Simulation summary

Q: What does the study of a molecule's splitting in DFT (RPBE, on a path from the gas that only a learned potential relaxed) give for the (10-11) surface of BaPtSb (space group P-6m2) (remark: on the Pt side of (10−11))?
A: The dissociative adsorption barrier of gas-phase O2 (RPBE) is 0.00 eV.

Task: estimate the r2SCAN+rVV10 result for In2Sr9As6Te3 (space group C2/m).
Answer: total magnetic moment per atom 0.00 μ_B/atom

Q: What does r2SCAN+rVV10 give for a ZnCd6Sb2Te4(11-2) slab (space group C2) (remark: perhaps lowered by a distortion)?
A: The surface formation energy is 0.47 J m⁻².

Task: estimate the r²SCAN result for In4Mg19Ba6 (space group F-43m).
Answer: density ρ 3.38 g/cm³, E_hull (compound itself excluded from the hull) 34 meV/atom, cohesive energy of the solid 2.06 eV per atom and DOS at E_F 0.47 per eV per atom

Q: What does r²SCAN give for Ti2Mg3H (space group Cmcm)?
A: The formation energy from the elements is -0.05 eV per atom.

Task: estimate the r²SCAN result for RhTi3Se6 (space group P-31m).
Answer: formation energy from the elements -1.17 eV per atom

Q: What does RPBE give for the (010) surface of Na2ZnSiO4 (space group Pc) (remark: relaxed again to a volume 10% larger than its try's)?
A: The DFT-RPBE adsorption energy E_ads of C is 5.86 eV.

Task: estimate the r²SCAN result for AlBeScC2 (space group P3m1).
Answer: volume per atom 10.3 Å3/atom

Q: What does HSE06 give for sodium dititanate (space group C2/m)?
A: The volume per atom is 13.7 Å3/atom.

Task: estimate the r2SCAN+rVV10 result for NaCsSe2 (space group Pmc21).
Answer: volume per atom 30.9 Å3/atom

Q: What does GGA-PBEsol give for a Pt6Ni3Ti7N3(210) slab (space group Pm-3m) (nonmagnetic calculation)?
A: The surface formation energy is 2.52 J m⁻².

Task: estimate the r²SCAN result for Ba7InV16O40(SeO3)8 (space group Pmn21).
Answer: theoretical E_g 0.00 eV